Computed values

According to PBE0-D3(BJ)//ωB97X-D3(BJ), the gas-phase ion-pair formation e⁻ + IrBr(CO)2 → IrBr(CO)⁻ + CO⁺ + e⁻ (remark: not checked against measurements) has a minimum energy thermochemically required for the reaction at 0 K of 13.46 eV. At the r2SCAN-D4//ωB97X-D3(BJ) level, the gas-phase dissociative ionization e⁻ + HfClBr3 → HfBr3⁺ + Cl + 2 e⁻ (remark: not checked against measurements) shows a minimum energy thermochemically required for the reaction at 0 K of 12.81 eV. At the r2SCAN-D4//ωB97X-D3(BJ) level, the gas-phase dissociative electron attachment e⁻ + SbHCl → SbCl + H⁻ (remark: not checked against measurements) shows a minimum energy thermochemically required for the reaction at 0 K of 1.81 eV. According to r2SCAN-D4//ωB97X-D3(BJ), dissociative electron capture by MgH to give Mg + H⁻ in the gas phase (remark: not checked against measurements) has a minimum energy thermochemically required for the reaction at 0 K of 0.85 eV. According to B2GP-PLYP-D3(BJ)//ωB97X-D3(BJ), the gas-phase ion-pair formation e⁻ + AlMe(NiPr2) → AlMe⁺ + NiPr2⁻ + e⁻ (remark: not checked against measurements) has a minimum energy thermochemically required for the reaction at 0 K of 9.30 eV. At the r2SCAN-D4//ωB97X-D3(BJ) level, the gas-phase electron-impact dissociative ionization e + SiH$_{3}$F → SiH$_{3}$⁺ + F + 2e (remark: not checked against measurements) shows a minimum energy thermochemically required for the reaction at 0 K of 14.59 eV. At the r2SCAN-D4//ωB97X-D3(BJ) level, the gas-phase reaction e + Ga(O$_{2}$CH)$_{2}$ → Ga(O$_{2}$CH) + O$_{2}$CH⁺ + 2e with rearrangement of the cation (remark: not checked against measurements) shows a minimum energy thermochemically required for the reaction at 0 K of 10.13 eV. According to PBE0-D3(BJ)//ωB97X-D3(BJ), the gas-phase dissociative electron attachment e⁻ + NbMe3 → NbMe2 + CH3⁻ (remark: not checked against measurements) has a minimum energy thermochemically required for the reaction at 0 K of 2.79 eV.